- GaIn₃TeSe₃ (space group Pm), -2.25% biaxial strain in the (001) plane: DFT (LDA) electron effective mass m* 0.08 mₑ
- Cs2LiBiBr6 (space group Fm-3m), +1% uniaxial strain along [111]: LDA (VWN) (remark: doubtful) electron effective mass m* 0.47 mₑ
- Sn₉Ge₃O₁₆ (space group C222), on the lattice of Sn9Pb3O16: SCAN electron effective mass m* 0.36 mₑ
- WMoS2Se2 (space group Pm), -1.5% biaxial strain in the (001) plane: GFN1-xTB (tight binding) electron effective mass m* 0.71 mₑ
- GeTi2O6 (space group C2): DFT (LDA) (remark: doubtful) electron effective mass m* 1.68 mₑ
- Cs2TeSe2 (space group Cmc21), +0.8% uniaxial strain along [010]: GLLB-SC electron effective mass m* 0.51 mₑ
- AlLaLu₂O₆ (space group I4/m): revPBE electron effective mass m* 0.35 mₑ
- Ge₂SiCN₄O₂ (space group P1): DFT-PBE electron effective mass m* 0.59 mₑ
- InAlSc₃YN₆ (space group Pmm2), +1.6% uniaxial strain along [100]: DFT (LDA) electron effective mass m* 0.35 mₑ
- PBr₃ (space group P6₃): GLLB-SC (remark: doubtful) electron effective mass m* 1.21 mₑ
- La4N2Se3 (space group Pnnm): DFT-PBE electron effective mass m* 1.06 mₑ
- ZnGaInO₄ (space group R3m): DFT (LDA) electron effective mass m* 0.19 mₑ [observed: ZnGaInO4 (amorphous): electron mass = 0.34 m_e]
- AlGaO₃ (space group Pmn2₁), +0.5% biaxial strain in the (001) plane: DFT (LDA) electron effective mass m* 0.39 mₑ
- 19H-SiC, +0.5% biaxial strain in the (10-10) plane: DFT-PBE electron effective mass m* 0.40 mₑ [observed: unstrained SiC (α, P63mc): electron mass = 0.6 m_e (averaged effective mass)]
- ZnGeCSe (space group I2₁2₁2₁), +4.5% biaxial strain in the (100) plane, other dimensions held: DFT-PBEsol (remark: doubtful: the gap is so narrow that the bands may be inverted) electron effective mass m* 0.37 mₑ
- Sn3GeSi2N8 (space group Pm), +1.5% biaxial strain in the (100) plane: DFT (LDA) electron effective mass m* 0.26 mₑ
- In2GaP3 (space group P3m1), +1.5% uniaxial strain along [0001]: GLLB-SC electron effective mass m* 0.10 mₑ
- 1:2 ordered perovskite Nb₂MgBa₃O₉: GLLB-SC electron effective mass m* 0.93 mₑ
- Zn₂LiNa₃S₄ (space group Imm2), +2.4% uniaxial strain along [100]: DFT-PBEsol electron effective mass m* 0.22 mₑ
- GaBP₂ (space group R3m): DFT-PBE electron effective mass m* 0.32 mₑ
- HgAlGaS4 (space group P2), +3% shear strain between [010] and [100]: DFT-PBEsol electron effective mass m* 0.21 mₑ
- TiSiO₄ (space group C2/m), +1.5% uniaxial strain along [010]: DFT-PBEsol electron effective mass m* 1.23 mₑ
- GaIn₂ScO₆ (space group R3), -2% uniaxial strain along [1-100]: DFT (LDA) electron effective mass m* 0.29 mₑ
- Sn₃S₄Se₂ (space group Cm), -0.75% biaxial strain in the (001) plane: DFT (LDA) (remark: doubtful) electron effective mass m* 0.32 mₑ
- Cd3Sn5O8 (space group Imm2): DFT-r2SCAN electron effective mass m* 1.35 mₑ
- Ga5InP6 (space group P3m1): DFT-r2SCAN electron effective mass m* 0.20 mₑ
- CdK₂F₂I₂ (space group P4/mmm): r2SCAN+D3(BJ) electron effective mass m* 0.40 mₑ
- cristobalite-type BPO₄ (space group I-4), -1.6% biaxial strain in the (001) plane: mBJ electron effective mass m* 0.67 mₑ
- LiLaHfTiO6 (space group F-43m), at 5 GPa: DFT-PBE (remark: doubtful) electron effective mass m* 0.64 mₑ
- Ge₃Si₃N₈ (space group R3): DFT-PBEsol electron effective mass m* 0.35 mₑ
- TiZrBa₂O₆ (space group Amm2), +1.5% biaxial strain in the (001) plane: DFT-PBE electron effective mass m* 0.76 mₑ
- NbPb₂AlO₆ (space group I4mm), Amm2 order with 100% unlike pairs: DFT-PBE electron effective mass m* 0.62 mₑ